Simulation summary

We ran DFT (r2SCAN) on the Y2NiIr4Si3 (1 1 2) surface (space group P-4m2, #115) (outermost layer IrSi, subsurface Y2NiIr2Si) and found that its surface energy per unit area is 1.75 J/m².